AuBO2 (No. 4) by DFT-r2SCAN => atomic volume 12.5 Å3/atom
MgSb2S4 (Fd-3m) by DFT-r2SCAN => rigidity modulus 21 GPa, E-modulus 56 GPa
LaN4TaTi (No. 14) by DFT-r2SCAN => crystallographic density Dx 8.09 g/cm³, cohesive energy 6.65 eV atom⁻¹
Hf2Si (No. 140), (103) surface by DFT-r2SCAN => electron work function 3.78 eV